Simulation summary

compound	space group	case	theory	average outward displacement of the defect's nearest neighbors [Å]	largest displacement magnitude among host-lattice atoms [Å]
trigonal MgCdSSe	#156	neutral vacant Cd site (Va_Cd), calculated in a cell of 36 atoms	DFT (PBEsol)	-0.026	0.095
orthorhombic IrCoCu₂Al₄	#35	neutral Ir antisite on the Cu site (Ir_Cu), calculated in a cell of 32 atoms	DFT (PBE)	0.019	0.087
cubic indium digermanate	-	neutral In antisite on the Ge site (In_Ge), calculated in a cell of 44 atoms	DFT (PBEsol)	0.199	0.260
monoclinic ordered Hg₀.₂₅Zn₀.₇₅S	#6	neutral vacant Zn site (Va_Zn) (site 3 of 3), +2% biaxial strain in the (010) plane ({11-20} of the parent hexagonal lattice), 32-atom supercell	DFT (PBEsol)	-0.013	0.165